First-principles data

## rhombohedral Sc$_2$AlBiO$_6$ (R3), R3 order with 100% unlike pairs
MACE-MPA-0+D3(BJ) (machine-learned potential) results
volume: 12 Å³/atom

## tetragonal Zr$_4$CAs$_4$ (I4/mmm), +3% biaxial strain in the (001) plane
PBEsol results
energy relative to the unstrained structure: 18.33 meV/atom
mean in-plane stress σ$_∥$ (positive = tensile): 3.870 GPa

## TaNbC (P3m1)
PET-OMat-S (machine-learned potential) results
E$_{form}$: -0.6 eV/atom

## orthorhombic Ba$_2$SiO$_4$ (Pnma), at 2 GPa
PBEsol results
longest Ba bond length in the first coordination shell: 2.827 angstrom
(V − V$_0$)/V$_0$: -2.378 %

## orthorhombic Bi$_2$O$_3$ (Fdd2)
PBE0@PBE results
calculated smallest direct gap: 3.647 eV
lab value: Bi2O3 (β, tetragonal, P-421c): band gap 2.58 eV

## monoclinic MgHg$_3$Zn$_4$S$_8$ (Pm), +1.5% uniaxial strain along [100]
PBEsol results
directionally averaged hole effective mass (harmonic mean): 0.320 m0
energy relative to the unstrained structure: 0.924 meV/atom
uniaxial stress (+ tensile, − compressive): 0.960 GPa

## monoclinic Ca$_3$ScMnO$_6$ (C2/c)
PBE+U results
largest local magnetic moment (spin contribution): 3.760 Bohr magnetons

## monoclinic PtPdSe$_4$ (P2$_1$/c), +0.8% uniaxial strain along [001]
revPBE results
remark: doubtful: the gap is so narrow that the bands may be crossed or inverted
calculated band gap E$_g$: 0.0 eV